* CH$_{3}$/Mo(321): optB88-vdW//rev-vdW-DF2 (remark: the same calculation in rev-vdW-DF2 missed its lab check on binding energies) ΔG$_{ads}$ (harmonic approximation, 200 °C, 10 Pa) -1.56 eV, ΔG$_{ads}$ (harmonic approximation, 300 °C, 10 Pa) -1.33 eV, ΔG$_{ads}$ (harmonic approximation, 400 °C, 10 Pa) -1.09 eV
* Ru(10-11) slab with adsorbed cyclo[C(CH(CH$_{3}$)$_{2}$)CH$_{2}$CH$_{2}$C(CH$_{3}$)CHCH]: rev-vdW-DF2 (remark: this method missed its lab check on binding energies; some starts fell apart, so it may be short-lived) ΔG$_{ads}$ (harmonic approximation, 200 °C, 10 Pa) -1.58 eV, ΔG$_{ads}$ (harmonic approximation, 300 °C, 10 Pa) -1.27 eV, ΔG$_{ads}$ (harmonic approximation, 400 °C, 10 Pa) -0.96 eV
* Si-terminated hexagonal MoSi$_{2}$(10-11) with adsorbed SiHI$_{3}$: rev-vdW-DF2 (remark: this method missed its lab check on binding energies) ΔG$_{ads}$ (harmonic approximation, 200 °C, 10 Pa) 0.65 eV, ΔG$_{ads}$ (harmonic approximation, 300 °C, 10 Pa) 0.92 eV, ΔG$_{ads}$ (harmonic approximation, 400 °C, 10 Pa) 1.18 eV
* CH$_{3}$CH$_{2}$CH$_{2}$CH$_{3}$ adsorbed on the (131) surface of C54-phase TiSi$_{2}$ with mixed Si/Ti termination (lattice parameters a < b < c): r²SCAN+rVV10//rev-vdW-DF2 (remark: the same calculation in rev-vdW-DF2 missed its lab check on binding energies) ΔG$_{ads}$ (harmonic approximation, 200 °C, 10 Pa) 0.40 eV, ΔG$_{ads}$ (harmonic approximation, 300 °C, 10 Pa) 0.65 eV, ΔG$_{ads}$ (harmonic approximation, 400 °C, 10 Pa) 0.90 eV